Relaxed structures from a DFT study of Cu on Mo's site in free-standing monolayer 2H-MoTe2

They can include metastable forms and reference structures, such as a clean host or a free molecule. Learned potentials proposed many of the starting structures, and made any amorphous part.

A slab (CuMo35Te72, charge -1), relaxed in rev-vdW-DF2:
108
Lattice="21.2289 0 0 -10.6145 18.3848 0 0 0 20" pbc="T T F"
Te 8.729 17.296 7.994
Te 7.068 14.273 8.144
Te 5.28 17.369 8.144
Te 10.597 2.04 8.224
Te 14.137 2.038 8.204
Te 17.689 2.082 8.168
Te -1.751 5.129 8.232
Te 8.827 5.096 8.24
Te 12.379 5.107 8.218
Te 15.93 5.118 8.234
Te -3.538 8.175 8.227
Te 3.53 8.161 8.238
Te 7.066 8.157 8.224
Te 10.613 8.166 8.218
Te 14.153 8.171 8.218
Te -5.304 11.234 8.227
Te -1.772 11.234 8.22
Te 1.758 11.229 8.214
Te 5.292 11.223 8.195
Te 8.833 11.223 8.204
Te 12.397 11.237 8.234
Te -7.048 14.304 8.232
Te -0.011 14.293 8.214
Te 3.528 14.293 8.194
Te 10.647 14.277 8.168
Te -1.782 17.362 8.238
Te 1.751 17.356 8.196
Te 7.042 2.033 8.276
Te 1.753 5.092 8.257
Te 5.282 5.082 8.276
Te -0.002 8.162 8.26
Te -3.547 14.303 8.26
Te -5.329 17.357 8.257
Te 3.486 2.013 8.388
Te -0.047 1.924 8.514
Te -8.973 17.383 8.515
Mo 17.656 0.035 9.923
Mo 8.858 15.273 9.922
Mo 15.915 3.044 10.008
Mo 12.376 3.062 10.021
Mo -3.517 6.143 10.043
Mo 10.611 6.126 10.031
Mo 14.146 6.132 10.029
Mo -1.782 9.207 10.042
Mo 1.774 9.208 10.043
Mo 5.305 9.201 10.029
Mo 8.84 9.187 10.021
Mo 12.384 9.184 10.029
Mo 15.917 9.19 10.035
Mo -3.532 12.239 10.042
Mo 7.05 12.249 10.001
Mo -7.053 12.268 10.043
Mo -0.003 12.255 10.03
Mo 3.535 12.252 10.01
Mo 10.594 12.26 10.008
Mo -1.754 15.317 10.043
Mo 1.764 15.32 10.01
Mo 5.324 15.33 9.962
Mo 0.006 18.378 10.03
Mo 3.519 18.365 10.001
Mo 5.307 3.064 10.114
Mo 8.843 3.053 10.051
Mo 19.327 3.15 10.076
Mo 0.008 6.121 10.083
Mo 3.513 6.145 10.072
Mo 7.066 6.132 10.051
Mo 12.392 15.163 10.076
Mo -5.31 15.331 10.083
Mo -3.537 18.355 10.072
Mo 1.772 3.203 10.184
Mo -6.956 18.318 10.185
Cu 0.684 0.395 10.421
Te 9.088 17.503 11.487
Te 10.627 2.034 11.843
Te 14.146 2.024 11.816
Te 17.65 1.993 11.835
Te 8.847 5.108 11.848
Te 12.382 5.1 11.835
Te 15.918 5.089 11.822
Te 7.075 8.186 11.843
Te 10.608 8.173 11.835
Te 14.146 8.167 11.843
Te 8.826 11.239 11.816
Te 12.367 11.24 11.822
Te 1.777 11.257 11.84
Te 5.305 11.255 11.83
Te 0.022 14.296 11.84
Te 3.566 14.315 11.794
Te 7.098 14.332 11.776
Te 10.551 14.288 11.835
Te 1.785 17.351 11.83
Te 5.346 17.365 11.776
Te 3.549 2.049 11.938
Te 7.098 2.029 11.88
Te -1.785 5.146 11.911
Te 5.306 5.133 11.88
Te -3.548 8.18 11.85
Te -0.006 8.203 11.852
Te 3.546 8.208 11.857
Te -5.305 11.222 11.85
Te -1.761 11.24 11.854
Te -7.051 14.265 11.911
Te -3.514 14.278 11.852
Te -1.734 17.352 11.857
Te -0.031 2.256 12.006
Te 1.779 5.219 11.964
Te -8.677 17.23 12.006
Te -5.206 17.315 11.964
